Simulation summary

## Al$_{2}$NP [#156], neutral vacancy on the nitrogen sublattice (V$_\text{N}$) (site 1 of 2), 32-atom simulation cell, with respect to the elemental phases
MACE-MPA-0 (machine-learned potential) results
ΔE$_{f}$: 4.50 eV